DFT results

compound  space group  case  method  calculated VBM–CBM gap [eV]
(11$\bar{2}$0)-oriented Rb$_2$K$_2$CdP$_2$ surface  R$\bar{3}$m  5.8 Å film  DFT-r2SCAN  0.75